1. wurtzite GaN (space group P63mc), Ge on Ga's site next to interstitial F, charge +1, spin 1/2, about C1 symmetry, nucleus: Ga with 4 N at 1.94 to 1.96 Å, 1.95 Å from the atom with the most spin: r2SCAN on HSE06 geometries (remark: this charge is never the stable one) quadrupole coupling eQVzz/h of ⁶⁹Ga 16.9 MHz, net spin on the atom (in its Voronoi cell) -0.008 electrons